Calculated properties

Formula  Case  Theory  Remark  Result
Ga vacancy near the Si₃N₄ interface on both polar faces of Al₀.₂₅Ga₀.₇₅N  3.2 Å into the Al0.25Ga0.75N from interface 1, the metal face, (0001), of Al0.25Ga0.75N against Si3N4  TASK  one site in one model; the defect moves or rebonds away from this site; the same calculation in HSE06 missed its lab check  transition level above valence band of Al0.25Ga0.75N (+3/0) 0.24 eV
elementary step Si₃H₈* → SiH₃SiH₂SiH₂* + H* on NbSi₂(101̄2) (Si termination) with CH₃O pre-adsorbed at 7.8 per nm²  1.53 nm² cell  harmonic transition-state theory on optB88-vdW//rev-vdW-DF2  the same calculation in rev-vdW-DF2 missed its lab check on clean surfaces' barriers; the surface itself rearranges; the layer rearranges into a higher form than its reference, and a lower one may exist; the barrier may be too high, as the path starts above the reactants' lowest state  log10 of the backward rate constant in s⁻¹ (300 °C, per site at unit coverages) 1.9
low quartz SiO₂(101̄0) with 7.6 vicinal hydroxyls per nm²  surface O atom (bonded to H and Si, and to Al of the adsorbate; donating an H bond to O; level with the adsorbate-free surface's top heavy atom) beside intact adsorbed AlMe3, coverage 0.76 per nm²  r2SCAN ΔSCF on r2SCAN+rVV10 geometries  its lab check passed, but had no case like this  core-level O 1s binding energy (from the vacuum level of the adsorbate-free surface, calibrated to one measured line) 538.90 eV; core-level O 1s binding-energy shift (relative to the substrate's own line) 0.78 eV; initial-state part of the O 1s shift (relative to the substrate's own line) 0.63 eV; final-state (screening) part of the O 1s shift (relative to the substrate's own line) 0.15 eV
H at the Σ9 (221)[11̄0] symmetric tilt grain boundary in fcc Ir  interstitial, 1.13 solute atoms per nm²  r2SCAN + Landauer transport  this method missed its lab check on pure metals' clean boundaries; may not be converged  specific resistance added to the clean boundary's 0.012 fΩ m²; specific resistance 0.647 fΩ m²; mean electron reflection probability 55.9 %; Landauer conductance per area 0.8638 ×10¹⁵ S/m²
single Pd atom adsorbed at a close-packed step of Au(100)  -  DFT-PBEsol  the same calculation in r2SCAN+rVV10 missed its lab check on metal adatoms  adsorption energy at the step's foot, from the free atom (negative if bound) -3.967 eV
bare Mo(110) surface  one impact of a neutral 35 eV Ar atom, incident along the normal, aimed at a point 0.1 Å from the middle of the widest gap between the top atoms, on a line that passes 1.56 Å from Mo at the top and 1.72 Å from Mo at the top, slab at 0 K, depths below the host's highest atom, negative above it  r2SCAN molecular dynamics  one trajectory, not a mean  kinetic energy of the slab (at 1 fs) 0.00 eV; kinetic energy of the slab (at 6 fs) 0.00 eV; kinetic energy of the slab (at 11 fs) 0.00 eV; kinetic energy of the slab (at 16.1 fs) 0.01 eV; kinetic energy of the slab (at 21.3 fs) 0.06 eV; kinetic energy of the slab (at 27.1 fs) 0.98 eV
gaseous CF3OCF3  name: bis(trifluoromethyl) ether  G0W0@ωB97X-D3(BJ)//ωB97X-D3(BJ)  -  binding energy of occupied level 7 (counted from the highest, with levels of like energy grouped) 18.2 eV; binding energy of occupied level 8 (counted from the highest, with levels of like energy grouped) 19.2 eV
decomposition of Co(CO)₃(NO)* to Co(CO)₃* + NO* on the (110) face of CoAl terminated by both aluminum and cobalt and carrying 14.3 Al adatoms per square nanometer  0.91 nm² cell  RPBE//rev-vdW-DF2  the surface itself rearranges; only an estimate, as no saddle converged; the clean surface's value is doubtful  energy of the transition state less that on the clean surface, both relative to the gas 0.04 eV
third transition state in the aqueous cleavage of the Ge-Ge bond of Ge(OH)F2-GeH3 (a cluster model of germanium) by OH⁻  3 further explicit waters, etchant at 1 mol/L, associative path; at this point: H transfer  B3LYP-D4/C-PCM  -  Ge-Ge distance (bond to the leaving group) 4.181 Å; magnitude of the imaginary frequency 1158 cm-1
m-ZrO₂  N dopant on an O site, on the O site with 3 Zr neighbours at a mean 2.09 Å, net spin 1 μB at charge +4 and 0 μB at charge +3, in a metastable form at charge +3  HISS  it has rearranged away from the named sites; one charge is never the lowest (negative U); this method missed its lab check  transition level above valence band (+4/+3) 2.42 eV; transition level below conduction band (+4/+3) 3.72 eV
reaction Al(iPr-amd)(CH3)* → Al(iPr-amd)* + CH3* on Al-terminated NiAl(100)  iPr-amd: N,N'-diisopropylacetamidinate  harmonic transition-state theory on optB88-vdW//rev-vdW-DF2  the same calculation in rev-vdW-DF2 missed its lab check on barriers; a much lower path may exist  log10 of the forward rate constant in s⁻¹ (200 °C) 2.2; log10 of the forward rate constant in s⁻¹ (300 °C) 4.5; log10 of the forward rate constant in s⁻¹ (400 °C) 6.1; log10 of the backward rate constant in s⁻¹ (300 °C, per site at unit coverages) 4.0
aqueous-phase scission of the germanium–oxygen bond in GeH(SiH₃)₂-OH (a molecular model for SiGe) by H₃PO₄  3 further explicit waters, etchant at 1 mol/L, associative path  LC-ωPBE-D3(BJ)/SMD//B3LYP-D4  this method missed its lab check; the change with temperature is unreliable  log10 of the Eyring rate per bond in s⁻¹ (80 °C, 1 mol/L of etchant) 5.5; log10 of the Eyring rate per bond in s⁻¹ (160 °C, 1 mol/L of etchant) 5.1
an As dangling bond (backed by one As, one Ga and one In) with added O near the interface of Al2O3 on As-terminated In0.5Ga0.5As(001)  0.9 Å into the In0.5Ga0.5As from interface 1, the upper As-terminated (001) face of In0.5Ga0.5As against Al2O3  DFT-HSE06  one site in one model; the site was built around H, so may be tight; a lower structure may be missing; the passivant also bonds to other atoms; not checked against measurements  binding energy (positive if bound) relative to a free O atom (charge +1 before and after) 4.57 eV; binding energy (positive if bound) relative to a free O atom (charge -1 before and after) 5.46 eV; binding energy (positive if bound) relative to a free O atom (Fermi level at mid-gap of In0.5Ga0.5As) 5.46 eV
unsupported 6-cation-layer Hf₀.₅Zr₀.₅O₂ (001) slab cleaved from the antipolar Pbca phase  indexed on a 10.0 × 5.2 × 5.1 Å cell, Hf and Zr in alternate planes, bare, doped with 1 Ge for Hf per 53 Å² cell, dopants in the second cation layer  r2SCAN on r2SCAN+rVV10 geometries  the same calculation in r2SCAN+rVV10 missed its lab check  segregation energy from the film's middle (negative if favorable) -0.754 eV per Ge
monoclinic HfO2(001) between Ti3AlC(001) electrodes  Hf atom (bonded to 1 H at 2.01 Å and 5 O at 2.04 to 2.37 Å; bonded to the added H; 2.9 Å into the monoclinic HfO2(001) from the electrode's outer plane) at H on O's site (1.6 Å into the monoclinic HfO2(001) from the electrode's outer plane) in a stack  r2SCAN ΔSCF  atoms' shifts narrowly missed their lab check; one small model of the interface; the stack's own moments are left out; without the defect, a final state screened by an electron from the metal, up to 1 eV under the poorly screened one; a final state screened by an electron from the metal, up to 1 eV under the poorly screened one; the frozen core made Hf's shifts 21% too large in test molecules  core-level Hf 4f binding-energy shift (relative to the same atom without the defect) -0.62 eV
amorphous indium gallium zinc oxide with an atomic ratio of In:Ga:Zn = 3:2:1  O atom (bonded to 2 In and 2 Ga; to 1 In and 2 Ga without the defect; 2.43 Å from the defect) at an O vacancy holding one H (charge -1; as H on metal; the missing O was bonded to 1 In, 1 Ga and 2 Zn; nearest metals Ga at 1.8 Å, Zn at 1.8 Å, In at 2.4 Å, Zn at 2.4 Å and Ga at 2.6 Å)  DFT-r2SCAN  not checked against measurements; a learned potential made the glass; it may ionize in a larger cell; metals trap two of the electrons, and in HSE06 such forms are almost never as stable as charge +1; without the cell's charged background, about 0.2 eV higher per unit of positive charge; with the core hole its sign may differ  initial-state O 1s binding-energy shift (relative to its element's mean in the defect-free film) -0.15 eV; initial-state O 1s binding-energy shift (relative to the same atom without the defect) -0.24 eV